Relaxed structures from a DFT study of Ir(CH2CHCH2)(CO)3 adsorbed on Ir(111) precovered with 7.4 O per nm²

They can include metastable forms and reference structures, such as a clean host or a free molecule. Learned potentials proposed many of the starting structures, and made any amorphous part.

A slab (C6H5Ir151O15), relaxed in rev-vdW-DF2 with the first 100 atoms held:
177
Lattice="13.643 0 0 -6.8215 11.8152 0 0 0 30" pbc="T T F"
Ir 1.364 0.788 6
Ir 4.093 0.788 6
Ir 6.821 0.788 6
Ir 9.55 0.788 6
Ir 12.279 0.788 6
Ir 0 3.151 6
Ir 2.729 3.151 6
Ir 5.457 3.151 6
Ir 8.186 3.151 6
Ir 10.914 3.151 6
Ir -1.364 5.514 6
Ir 1.364 5.514 6
Ir 4.093 5.514 6
Ir 6.822 5.514 6
Ir 9.55 5.514 6
Ir -2.729 7.877 6
Ir 0 7.877 6
Ir 2.729 7.877 6
Ir 5.457 7.877 6
Ir 8.186 7.877 6
Ir -4.093 10.24 6
Ir -1.364 10.24 6
Ir 1.364 10.24 6
Ir 4.093 10.24 6
Ir 6.822 10.24 6
Ir 0 0 8.228
Ir 2.729 0 8.228
Ir 5.457 0 8.228
Ir 8.186 0 8.228
Ir 10.914 0 8.228
Ir -1.364 2.363 8.228
Ir 1.364 2.363 8.228
Ir 4.093 2.363 8.228
Ir 6.822 2.363 8.228
Ir 9.55 2.363 8.228
Ir -2.729 4.726 8.228
Ir 0 4.726 8.228
Ir 2.729 4.726 8.228
Ir 5.457 4.726 8.228
Ir 8.186 4.726 8.228
Ir -4.093 7.089 8.228
Ir -1.364 7.089 8.228
Ir 1.364 7.089 8.228
Ir 4.093 7.089 8.228
Ir 6.821 7.089 8.228
Ir -5.457 9.452 8.228
Ir -2.729 9.452 8.228
Ir 0 9.452 8.228
Ir 2.729 9.452 8.228
Ir 5.457 9.452 8.228
Ir 0 1.575 10.456
Ir 2.729 1.575 10.456
Ir 5.457 1.575 10.456
Ir 8.186 1.575 10.456
Ir 10.914 1.575 10.456
Ir -1.364 3.938 10.456
Ir 1.364 3.938 10.456
Ir 4.093 3.938 10.456
Ir 6.822 3.938 10.456
Ir 9.55 3.938 10.456
Ir -2.729 6.301 10.456
Ir 0 6.301 10.456
Ir 2.729 6.301 10.456
Ir 5.457 6.301 10.456
Ir 8.186 6.301 10.456
Ir -4.093 8.665 10.456
Ir -1.364 8.665 10.456
Ir 1.364 8.665 10.456
Ir 4.093 8.665 10.456
Ir 6.821 8.665 10.456
Ir -5.457 11.027 10.456
Ir -2.729 11.027 10.456
Ir 0 11.027 10.456
Ir 2.729 11.027 10.456
Ir 5.457 11.027 10.456
Ir 1.364 0.788 12.684
Ir 4.093 0.788 12.684
Ir 6.821 0.788 12.684
Ir 9.55 0.788 12.684
Ir 12.279 0.788 12.684
Ir 0 3.151 12.684
Ir 2.729 3.151 12.684
Ir 5.457 3.151 12.684
Ir 8.186 3.151 12.684
Ir 10.914 3.151 12.684
Ir -1.364 5.514 12.684
Ir 1.364 5.514 12.684
Ir 4.093 5.514 12.684
Ir 6.822 5.514 12.684
Ir 9.55 5.514 12.684
Ir -2.729 7.877 12.684
Ir 0 7.877 12.684
Ir 2.729 7.877 12.684
Ir 5.457 7.877 12.684
Ir 8.186 7.877 12.684
Ir -4.093 10.24 12.684
Ir -1.364 10.24 12.684
Ir 1.364 10.24 12.684
Ir 4.093 10.24 12.684
Ir 6.822 10.24 12.684
Ir -0.001 0.016 14.897
Ir 5.464 0.008 14.915
Ir 8.171 0.01 14.919
Ir 12.272 2.349 14.906
Ir 1.37 2.376 14.914
Ir 4.078 2.367 14.914
Ir 6.819 2.351 14.914
Ir 9.55 2.369 14.868
Ir -0.014 4.735 14.873
Ir 2.72 4.712 14.91
Ir 5.47 4.735 14.915
Ir 8.172 4.734 14.905
Ir 10.912 4.721 14.912
Ir -4.087 7.092 14.897
Ir -1.359 7.108 14.913
Ir 1.375 7.103 14.903
Ir 4.077 7.082 14.896
Ir 6.829 7.096 14.949
Ir 0.004 9.447 14.865
Ir -2.753 9.451 14.909
Ir 2.74 9.465 14.902
Ir 5.451 9.454 14.856
Ir -4.096 11.795 14.927
Ir 4.087 11.797 14.91
Ir 8.183 9.442 14.957
Ir 10.925 1.548 17.101
Ir -1.452 3.895 17.108
Ir 6.845 3.976 17.139
Ir 9.582 3.952 17.113
Ir -2.738 6.248 17.111
Ir 5.473 6.302 17.149
Ir -1.381 8.667 17.122
Ir 1.409 8.671 17.087
Ir 4.067 8.667 17.128
Ir 5.437 11.039 17.123
Ir 5.519 1.542 17.169
Ir 8.17 1.542 17.206
Ir -0.082 1.576 17.159
Ir 2.711 1.641 17.161
Ir 1.357 3.937 17.194
Ir 4.037 3.906 17.158
Ir -0.023 6.347 17.173
Ir 8.15 6.297 17.217
Ir 2.675 6.359 17.158
Ir 6.81 8.671 17.17
Ir -5.45 10.992 17.171
Ir -2.744 10.964 17.151
Ir 2.816 10.973 17.18
Ir 0.019 11.053 17.207
Ir -4.129 8.673 17.374
O 1.337 0.797 18.417
O 4.079 0.775 18.41
O 5.469 3.159 18.427
O 8.261 3.202 18.446
O 4.073 5.525 18.407
O 5.388 7.913 18.441
O 9.633 0.79 18.455
O -0.122 3.185 18.453
O 1.334 5.546 18.478
C -1.376 7.098 18.485
O -1.366 10.207 18.476
O 1.403 10.165 18.456
O 6.748 10.273 18.454
C 7.868 6.297 19.25
C -4.154 8.933 19.333
Ir -3.895 6.801 19.475
O -1.578 7.166 19.7
O 6.965 6.011 19.964
O -4.244 9.761 20.161
H 10.775 4.324 20.409
H 8.964 4.511 20.718
C 9.95 4.982 20.691
C -3.396 6.115 21.505
H 8.221 6.907 21.709
C 9.288 7.131 21.672
H -2.356 6.324 21.759
H -4.042 8.082 22.104
